First-principles data

r²SCAN shifted to the HSE06 gap run on silver aluminate (space group I-42d) finished: refractive index at 589 nm (across c) = 1.95, refractive index at 589 nm (along c) = 1.93
r²SCAN+rVV10 shifted to the HSE06 gap run on FrRb2PtO2 (space group Pnnm) finished: refractive index at 589 nm (along a) = 1.89, refractive index at 589 nm (along b) = 2.01, refractive index at 589 nm (along c) = 1.87
r²SCAN+U+rVV10 shifted to the HSE06 gap run on chromium pentafluoride (space group Pbcm) finished: refractive index at 589 nm (along a) = 1.89, refractive index at 589 nm (along b) = 1.79, refractive index at 589 nm (along c) = 1.74
r²SCAN shifted to the HSE06 gap run on CmSb3O9 (space group Cmcm) finished: refractive index at 589 nm (along a) = 1.93, refractive index at 589 nm (along b) = 1.99, refractive index at 589 nm (along c) = 2.02
r²SCAN+rVV10 shifted to the HSE06 gap run on CsNaPbCl6 (space group P312) finished: refractive index at 589 nm (across c) = 1.76, refractive index at 589 nm (along c) = 1.75
r²SCAN shifted to the HSE06 gap run on HfZrIr2As2 (space group Pm) finished: refractive index at 589 nm (along b) = 4.30, refractive index at 589 nm (at 8° from a) = 4.32, refractive index at 589 nm (nearly perpendicular to the ab plane) = 4.33
r²SCAN+rVV10 shifted to the HSE06 gap run on C11H15N5OS2 (space group P-1) finished: refractive index at 589 nm (at 42° from a) = 1.65, refractive index at 589 nm (at 26° from c) = 1.80, refractive index at 589 nm (at 52° from b) = 1.84
r²SCAN+rVV10 shifted to the HSE06 gap run on FrAgAu2S2 (space group C2/m) finished: refractive index at 589 nm (at 11° from c) = 2.35, refractive index at 589 nm (at 15° from a) = 2.56, refractive index at 589 nm (along b) = 2.68
r²SCAN shifted to the HSE06 gap run on LuSc3(BO3)4 (space group P-1) finished: refractive index at 589 nm (at 30° from b) = 1.78, refractive index at 589 nm (at 7° from a) = 1.85, refractive index at 589 nm (at 45° from c) = 1.85
r²SCAN+rVV10 shifted to the HSE06 gap run on LiTlPb2Cl6 (space group R3) finished: refractive index at 589 nm (across c) = 2.07, refractive index at 589 nm (along c) = 2.05
r²SCAN shifted to the HSE06 gap run on Cs2Na3InO4 (space group P21/c) finished: refractive index at 589 nm (at 29° from a) = 1.81, refractive index at 589 nm (along b) = 1.82, refractive index at 589 nm (at 50° from c) = 1.83
r²SCAN shifted to the HSE06 gap run on Ba2MnSe2F2 (space group P-4m2) finished: refractive index at 589 nm (across c) = 2.23, refractive index at 589 nm (along c) = 2.11